Computed values

an AuPd2Y2(100) slab (P4/mbm) (film 14.8 angstroms in thickness) was studied in rMS-RPBEl, where its work function equals 3.18 eV.
Within DFT-PBEsol, an Al6ZnAg3(10-10) slab (P-3m1) (film 10.2 angstroms in thickness) is found to have a work function of 4.24 eV.
Within DFT-r2SCAN, a Ni3Co3Ru(11-20) slab (R3m) (film 5.0 angstroms in thickness) is found to have a work function of 4.37 eV.
Within DFT-r2SCAN, a GaZr3N(110) slab (Cmcm) (film 9.7 angstroms in thickness) is found to have a work function of 3.29 eV.
Within DFT (LDA), an Al3CuRu(110) slab (I4mm) (film 4.4 angstroms in thickness) is found to have a work function of 4.60 eV.
Within DFT-r2SCAN, a CuRuNb(110) slab (I4mm) (film 4.6 angstroms in thickness) is found to have a work function of 4.67 eV.
a MoTi4(010) slab (P21/m) (film 8.7 angstroms in thickness) was studied in BEEF-vdW, where its work function equals 4.27 eV.
Within DFT (LDA), the (110) surface of HfCrFeAl (F-43m) (4.3 Å film) is found to have a work function of 3.95 eV.
a Zr4Hf2Sc(0001) slab (R-3m) (film 17.9 angstroms in thickness) was studied in DFT-r2SCAN, where its work function equals 4.38 eV.
a GaRh5Y6(001) slab (Immm) (film 21.7 angstroms in thickness) was studied in vdW-DF-C09, where its work function equals 2.89 eV.
an AlCuPt2(100) slab (I4/mmm) (film 8.0 angstroms in thickness) was studied in r2SCAN+SOC, where its work function equals 4.96 eV.
a Zn2AgPd(110) slab (Fm-3m) (film 4.3 angstroms in thickness) was studied in HISS, where its work function equals 4.17 eV.
A (110) film of Au2Al (about 10 Å thick, with Ag for the outermost Au) was studied in DFT-HSE06, where its work function equals 4.35 eV.
an IrFe8(110) slab (I4/mmm) (film 12.1 angstroms in thickness) was studied in DFT-r2SCAN, where its work function equals 4.79 eV.
a Sn2IrEu(001) slab (Cmcm) (film 7.5 angstroms in thickness) was studied in DFT-HSE06, where its work function equals 3.98 eV.
Within DFT-r2SCAN, a Zr5S2(001) slab (C2/c) (film 9.6 angstroms in thickness) is found to have a work function of 3.47 eV.